Computed values

Within r²SCAN+U, CuNiMnO4 (Imma) (remark: without scattering by electrons or spins) is found to have an a-axis lattice thermal conductivity κ_lat at room temperature (r2SCAN+U, phonon BTE) of 5.11 W/m·K, a b-axis κL at room temperature from the phonon BTE with r2SCAN+U of 9.48 W/m·K, a c-axis lattice thermal conductivity at room temperature from the Boltzmann transport equation with r2SCAN+U of 6.26 W/m·K, a largest principal value of the r2SCAN+U BTE lattice thermal conductivity tensor at room temperature of 9.48 W/m·K and an average κL at room temperature without isotope scattering (r2SCAN+U, phonon BTE) of 6.99 W/m·K.
Within DFT-r2SCAN, the (110) surface of Au2Cd3In (Pmc21) is found to have a workfunction of 3.93 eV.
The (0001) facet of Na1 O6 Sb1 Te1 (P-31c, No. 163) was studied in DFT-r2SCAN (remark: may be polar), where its surface energy per unit area equals 0.87 J/m2.
Al1 Ga1 S4 Zn1 (I-4, No. 82) was studied in DFT-HSE06, where its mean atomic volume equals 21.2 A^3/atom.
Lu1 Na1 Te2 (R-3m, No. 166) was studied in r²SCAN+rVV10, where its K0 equals 36 GPa.
Within DFT-r2SCAN, Ge1 O8 Zr3 (I-42m, No. 121) (remark: without LO-TO splitting) is found to have a highest Γ-point phonon frequency of 763 cm^-1.
Al1 Cu1 (Pm-3m, No. 221) was studied in DFT-r2SCAN, where its net magnetic moment μ equals 0.00 Bohr magnetons per atom.
osarsite (OsAsS) (P21/c) was studied in a model fitted to full electron-phonon transport (PBEsol, on bands fitted to HSE06's, with spin-orbit coupling), where its optimal orientation-averaged p-type S²σ from a model fitted to full e-ph matrix elements equals 9.2 μW/(cm K²).
The (10-14) facet of Mg2 S1 Se1 (R-3m, No. 166) was studied in DFT-r2SCAN, where its surface energy per unit area equals 0.43 J/m2.
Within r²SCAN+rVV10, Dy2 Ge1 O5 (C2/c, No. 15) is found to have a highest AO figure of merit for longitudinal acoustic waves of 2.44 10⁻¹⁵ s³/kg, a max. Brillouin FOM (n⁷p²/ρv) of 94.0 10⁻⁹ m² s/kg, a pressure coefficient of the mean refractive index of 5.13 10⁻³ per GPa and a maximum stress-optic constant C of 6.27 per TPa.
Ge1 Te4 Y1 (Cmc21, No. 36) was studied in r²SCAN+rVV10, with independent particles, where its film extinction coefficient at 248 nm equals 2.46 and its film refractive index at 248 nm equals 2.27.
Within Boltzmann equation in r²SCAN, Ba1 Ge2 O5 (Cmce, No. 64) is found to have a coherence fraction κC/(κP + κC) at room temperature from r2SCAN BTE calculations of 6.62 %, a κL anisotropy (max/min) at room temperature from the r²SCAN phonon BTE of 2.70, a lattice thermal conductivity along the least conductive direction at room temperature (BTE, r2SCAN) of 2.49 W/m·K, a mean relative phonon linewidth at room temperature (BTE, r2SCAN) of 1.72 % and a Tr(κL)/3 at room temperature from DFT (r2SCAN) and the Boltzmann transport equation of 4.81 W/m·K.